tetragonal Al2 O6 Pb1 Sr1 (space group P4/mmm), at 16 GPa by RPBE+D3 -> density of states N(E) averaged over approximately EF ± 0.2 eV 0.397 states/eV per atom
trigonal C2 Ge1 Si2 Sn1 (space group P3m1) by rev-vdW-DF2 -> density of states N(E) averaged over approximately EF ± 0.2 eV 0.122 states/eV per atom
rhombohedral Ag4 As1 Bi1 Sr1 (space group R3m) by WC -> density of states N(E) averaged over approximately EF ± 0.2 eV 0.181 states/eV per atom
LiOsO3 (space group R-3c), -0.75% biaxial strain in the (0001) plane by LAK -> density of states N(E) averaged over approximately EF ± 0.2 eV 0.539 states/eV per atom, E_strained − E_unstrained 1.252 meV per atom, mean in-plane stress σ∥ (positive = tensile) -2.304 GPa
rhombohedral Co2 Mn1 Pd2 (space group R3m), +2.4% biaxial strain in the (0001) plane by DFT (PBEsol) (remark: doubtful) -> density of states N(E) averaged over approximately EF ± 0.2 eV 1.004 states/eV per atom, largest single-site spin moment (m_max) 3.396 μB, E_strained − E_unstrained 14.29 meV per atom
TiSnS4, sheet, -1.2% biaxial strain in its plane by WC -> density of states N(E) averaged over approximately EF ± 0.2 eV 0.154 states/eV per atom, E_strained − E_unstrained 3.595 meV per atom, average in-plane stress σ2D (+ tensile, − compressive) -1.098 N/m
monoclinic Ge1 Mo1 Si3 Ti1 (space group C2), -2.25% biaxial strain in the (001) plane by RPBE -> density of states N(E) averaged over approximately EF ± 0.2 eV 0.411 states/eV per atom, E_strained − E_unstrained 13.34 meV per atom, mean in-plane stress σ∥ (positive = tensile) -6.817 GPa
tetragonal Mo1 N1 Ti1 (space group I-4m2), +1% uniaxial strain along [001] by DFT (PBEsol) -> density of states N(E) averaged over approximately EF ± 0.2 eV 0.579 states/eV per atom, E_strained − E_unstrained 0.762 meV per atom, uniaxial stress (tension positive) 1.976 GPa
tetragonal Ba1 Pt1 Si3 (space group I4mm), -0.5% uniaxial strain along [001] by DFT (PBEsol) -> density of states N(E) averaged over approximately EF ± 0.2 eV 0.336 states/eV per atom, E_strained − E_unstrained 0.276 meV per atom, uniaxial stress (tension positive) -0.702 GPa
MoReSe4 (space group P-6m2), at 4.5 GPa by DFT (PBE) -> density of states N(E) averaged over approximately EF ± 0.2 eV 0.501 states/eV per atom
tetragonal Cu2 Sn2 Th1 (space group P4/nmm) by optB86b-vdW -> density of states N(E) averaged over approximately EF ± 0.2 eV 0.299 states/eV per atom
trigonal Ag1 Cu2 F3 (space group P-3m1) by DFT (PBE) (remark: doubtful) -> density of states N(E) averaged over approximately EF ± 0.2 eV 0.675 states/eV per atom
Pt2Se3Te (space group P3m1), -2.4% biaxial strain in the (0001) plane by vdW-DF-C09 -> density of states N(E) averaged over approximately EF ± 0.2 eV 0.569 states/eV per atom, E_strained − E_unstrained 10.39 meV per atom, mean in-plane stress σ∥ (positive = tensile) -3.127 GPa
Ti3MoN2 (space group Imm2) by WC -> density of states N(E) averaged over approximately EF ± 0.2 eV 0.719 states/eV per atom
orthorhombic Cr1 Si6 Zr2 (space group C222), -3.6% biaxial strain in the (100) plane by DFT-LDA -> density of states N(E) averaged over approximately EF ± 0.2 eV 0.296 states/eV per atom
Se2 Ti1, ultrathin sheet, -1.5% biaxial strain in its plane by vdW-DF-cx -> density of states N(E) averaged over approximately EF ± 0.2 eV 0.292 states/eV per atom, E_strained − E_unstrained 3.881 meV per atom, average in-plane stress σ2D (+ tensile, − compressive) -1.162 N/m
monoclinic C2 Mo1 Re1 Te2 (space group P2/m), on the lattice of MoReC2Se2 by DFT-LDA -> density of states N(E) averaged over approximately EF ± 0.2 eV 0.338 states/eV per atom
orthorhombic Hf1 Si1 (space group Cmmm), on the lattice of TiSi by PW91 -> density of states N(E) averaged over approximately EF ± 0.2 eV 0.326 states/eV per atom
trigonal Mo1 Re1 S3 Te1 (space group P3m1) by DFT-LDA -> density of states N(E) averaged over approximately EF ± 0.2 eV 0.520 states/eV per atom, largest single-site spin moment (m_max) 0.002 μB
monoclinic ordered Si0.5Sn0.5 (space group Cm) by DFT-LDA (remark: doubtful) -> density of states N(E) averaged over approximately EF ± 0.2 eV 0.070 states/eV per atom
hexagonal Co1 S2 Sb1 Te2 (space group P-6m2) by DFT (PBEsol) -> density of states N(E) averaged over approximately EF ± 0.2 eV 0.562 states/eV per atom
monoclinic Mo3 Nb1 W2 (space group C2/m), +0.8% biaxial strain in the (010) plane by DFT (PBEsol) -> density of states N(E) averaged over approximately EF ± 0.2 eV 0.465 states/eV per atom, E_strained − E_unstrained 2.534 meV per atom, mean in-plane stress σ∥ (positive = tensile) 3.479 GPa
tetragonal Hf2 Si1 (space group I4/mcm) by revPBE -> density of states N(E) averaged over approximately EF ± 0.2 eV 0.390 states/eV per atom
tetragonal N2 V1 Zr1 (space group P4/mmm) by DFT (r2SCAN) -> density of states N(E) averaged over approximately EF ± 0.2 eV 0.433 states/eV per atom, average vF 3.851 10⁵ m/s, spin polarisation near the Fermi level 55.63 %, largest single-site spin moment (m_max) 1.913 μB